Calculated properties

crystal; space group; case; theory; remark; result; experiment
KLaRuO4; I4mm; +4.5% (001) biaxial strain, out-of-plane dimension fixed; DFT (PBEsol); -; "density of states at the Fermi energy 0.827 states/eV per atom; strain-induced change in total energy 53.00 meV atom⁻¹; average in-plane normal stress (+ tensile, − compressive) 12.55 GPa"; -
K2HI; P4/mmm; at p = 1 GPa; HSE06@PBE; -; calculated min. direct gap 3.867 eV; -
RhAl4; R-3m; -; MACE-MPA-0 (machine-learned potential); without LO-TO splitting; highest-frequency Γ mode without LO–TO splitting 282 1/cm; -
ordered Ge0.25Si0.75; P-6m2; under biaxial strain of -0.75% in the (11-20) plane; DFT (PBEsol); -; "strain-induced change in total energy 1.501 meV atom⁻¹; average in-plane normal stress (+ tensile, − compressive) -1.536 GPa"; -
Fe4Pt3Pd; Cmmm; under biaxial strain of -0.5% in the (010) plane; PET-OMat-S (machine-learned potential); -; mean atomic volume 13.9 Å³ per atom; -
ScGa3O6; Cm; under biaxial strain of +0.8% in the (001) plane; DFT (PBEsol); -; "length of lattice vector a 11.22 Å; cell parameter along the b axis 3.073 Å; lattice constant c 6.428 Å; volumetric mass density 5.461 g/cm3; ⟨dNN⟩ 1.919 Å; shortest Sc–neighbor distance in the first coordination shell 1.982 Å"; -
MgZn2Te3; P-4m2; applied [100]–[001] shear of +2.25%; HSE06@PBE; -; calculated min. direct gap 2.354 eV; -
Cu2HgSiSe4; I-4; -0.8% biaxial strain in the (001) plane; DFT (PBE); -; "length of lattice vector a 5.666 Å; lattice constant c 11.59 Å; volumetric mass density 5.998 g/cm3; ⟨dNN⟩ 2.411 Å; shortest Si–neighbor distance in the first coordination shell 2.342 Å; maximum first-shell Si–neighbour separation r_max 2.342 Å"; unstrained Cu2HgSiSe4 (wurtz-stannite, Pmn21): density 6.248 g/cm³ (300 K, X-ray)
NbMnFe4; P-6m2; -; DFT (PBEsol); -; "volumetric mass density 8.505 g/cm3; ⟨dNN⟩ 2.443 Å; length of lattice vector a 4.681 Å; lattice constant c 7.640 Å; mean bond length between the Nb site and its 16 nearest neighbours 2.777 Å"; -
Ti3TaSi4; Pmmm; -; DFT (PBEsol); -; heat of formation -0.54 eV per atom; -
hcp Fe; P63/mmc; +1.5% uniaxial strain along [11-20]; DFT (PBE); doubtful; "DOS near EF (about ±0.2 eV) 1.288 states/eV per atom; mean magnitude of the group velocity on the Fermi surface 3.549 10⁵ m/s; strain-induced change in total energy 3.159 meV atom⁻¹; uniaxial stress (+ tensile, − compressive) 6.629 GPa"; -
ZrTi2V2N5; Immm; +0.5% biaxial strain in the (001) plane; SevenNet-l3i5 (machine-learned potential); -; "strain-induced change in total energy 0.674 meV atom⁻¹; average in-plane normal stress (+ tensile, − compressive) 2.167 GPa"; -
Sn2Si2Ge3C; Fmm2; -; WC; -; density of states at the Fermi energy 0.016 states/eV per atom; -
Pd4GeTi; P-6m2; at 6 GPa; DFT (PBEsol); -; "length of lattice vector a 4.303 Å; lattice constant c 5.362 Å; volumetric mass density 10.55 g/cm3; ⟨dNN⟩ 2.535 Å; shortest Ti–neighbor distance in the first coordination shell 2.484 Å; maximum first-shell Ti–neighbour separation r_max 2.812 Å"; -
InGaAl3As5; R3m; -0.75% biaxial strain in the (0001) plane; DFT (PBE); -; "hole effective mass mh* harmonically averaged over directions 0.148 m_e; strain-induced change in total energy 1.202 meV atom⁻¹; average in-plane normal stress (+ tensile, − compressive) -1.058 GPa"; -
GeSi3C6; Cm; -2.4% biaxial strain in the (010) plane; DFT (PBE); -; "DOS near EF (about ±0.2 eV) 0.162 states/eV per atom; strain-induced change in total energy 9.505 meV atom⁻¹; average in-plane normal stress (+ tensile, − compressive) -6.085 GPa"; -